DFT results

Task: estimate the rev-vdW-DF2 result for the band of the O-H stretch of hydrogen-bonded OH bonded to Si (one mode per cell) at the reacting site before the step Hf-O-H* + SiH3(NiPr2) → Hf-O-SiH3* + HNiPr2 (earlier: HfCl4 binds at O-H and loses Cl as HCl, then H2O replaces the grafted group's Cl with OH, releasing HCl (three times)) on α-cristobalite SiO2(101) with 4.9 single silanols per nm² (1.6 nm² cell) (remark: such values missed their lab check in r2SCAN+rVV10).
Answer: harmonic wavenumber 3229 cm-1

Task: estimate the r2SCAN result for the nearest metal to an H on metal at an O vacancy holding two H (charge +2) in amorphous InGaZnO4 of low density (4.75 g/cm³) (remark: such values missed their lab check; a learned potential made the glass).
Answer: size of the quadrupole coupling C_Q of ⁷¹Ga (mean over 6 sites where that is Ga) 17.7 MHz, size of the quadrupole coupling C_Q of ⁷¹Ga (lowest of 6 sites where that is Ga) 10.9 MHz, size of the quadrupole coupling C_Q of ⁷¹Ga (highest of 6 sites where that is Ga) 32.3 MHz and scatter (1σ) of the size of the quadrupole coupling C_Q of ⁷¹Ga (over 6 sites where that is Ga) 7.9 MHz